α-Al2O3, carbon incorporated on the oxygen sublattice, overall spin moment 0 μB when the defect charge is +4, 1 μB when it is +3
functional: DD-r2SCAN
remark: it has rearranged away from the named sites; the same atoms are lower as another defect; an unsure charge correction
generalised configuration coordinate offset ΔQ between the +4 and +3 charge states: 1.96 amu^½ Å
maximum displacement of any atom between the q = +4 and q = +3 geometries: 0.28 Å

β-Si3N4 (space group P63/m), phosphorus–vacancy complex (P_Si–Vac_N), N sublattice position coordinated by 3 Si atoms, mean separation 1.74 Å, total spin magnetization 1 μB (charge state -1), 0 μB (charge state -2)
functional: DD-r2SCAN
remark: one charge is never the lowest (negative U)
generalised configuration coordinate offset ΔQ between the -1 and -2 charge states: 2.87 amu^½ Å
maximum displacement of any atom between the q = -1 and q = -2 geometries: 0.38 Å

wurtzite GaN, lithium–fluorine complex (Li_Ga–F_i), overall spin moment 1 μB when the defect charge is -2, 0 μB when it is -3
functional: HISS
remark: the pair isn't bound at some charges
generalised configuration coordinate offset ΔQ between the -2 and -3 charge states: 2.58 amu^½ Å
maximum displacement of any atom between the q = -2 and q = -3 geometries: 0.36 Å